According to HSE06, the (001) surface of LuMoO4Br (P-1, No. 2) (O-terminated, with Br and Mo beneath, from the bulk band edges) has an electron affinity of 5.81 eV.

According to HSE06, interstitial O in MoO3 (Pna21) has a transition level above valence band (+4/+3) of 0.37 eV, a transition level below conduction band (+4/+3) of 2.71 eV, a transition level above valence band (+3/+2) of 1.49 eV, a transition level below conduction band (+3/+2) of 1.58 eV, a transition level above valence band (+2/+1) of 1.59 eV and a transition level below conduction band (+2/+1) of 1.48 eV.

At the r2SCAN level, the (111) surface of intermetallic LaV2Al20 (Fd-3m, No. 227) (terminated by 3 Al, with 3 Al and 6 Al beneath) shows a work function of 4.47 eV.

At the DD-RSH-CAM level, the H_i defect in Na3AsS3 (sodium thioarsenite) (P213, No. 198) shows a transition level above valence band (+1/0) of 2.30 eV, a transition level below conduction band (+1/0) of 2.04 eV, a transition level above valence band (0/-1) of 2.57 eV and a transition level below conduction band (0/-1) of 1.78 eV.

According to r2SCAN, the v_Se (q = 0) defect in vanadium selenide V2Se3 (P21/m, No. 11) (site 2e at 0.74 0.25 -0.0, Se-rich) has a defect formation energy of 2.64 eV.

According to r2SCAN, a self-trapped electron in ordered Mg0.75Zn0.25O (Cmmm, No. 65) (remark: no self-trapped carrier was found) has a trapping energy of 0.00 eV.

At the r²SCAN with HSE06 band edges level, N on O's site in YScO3 (P63cm) (site 4b at 1/3 2/3 0.25, in the growth that favours it most) shows a formation energy with Fermi level in mid gap of 1.41 eV.

At the HSE06 level, the (20-1) surface of iron molybdenum sulfide FeMo2S4 (C2/c, No. 15) (terminated by a half-occupied layer of S, with a half-occupied layer of S, Fe, Fe, Mo, Mo, 2 S, a half-occupied layer of S, 2 S, 2 S, Mo, Mo, Fe, Fe, Mo, Mo, 2 S, 2 S and 2 S beneath, from the bulk band edges) shows an electron affinity of 3.93 eV.

At the r²SCAN on a learned potential's paths level, Cu vacancy (V_Cu) diffusion in stannite copper cadmium tin selenide (path: the easiest that leads in all three directions) shows a migration barrier in all three directions of 1.15 eV.

In the lab, TiO2 (Pbca) shows a formation enthalpy of -941.8 kJ/mol, or -3.254 eV/atom (brookite, 298 K). At the r2SCAN level, brookite (titanium dioxide) shows an energy of formation of -3.32 eV per atom.

At the r2SCAN level, Al and Y on each other's sites in yttrium aluminum carbide YAl3C3 (P63/mmc, No. 194) (charge: 0) shows an energy to exchange two nearby atoms of 3.96 eV.

According to r2SCAN, the V_B (q = 0) defect in niobium cobalt boride NbCo2B (P21/c, No. 14) (B-rich) has a unrelaxed formation energy of 2.48 eV and a change of net moment of 0.2 μB.